DFT results

r2SCAN and r2SCAN+rVV10 gives MgGa2Te2Se2 in P1 a high-frequency dielectric constant ε∞ of 6.88, an ionic contribution to the dielectric constant of 2.77, a refractive index n of 2.62, a n_max − n_min of 0.123, a sub-gap reflectivity R of 0.201 and an electronic part of the polarisability (αel) of 31.5 Å³ per formula unit.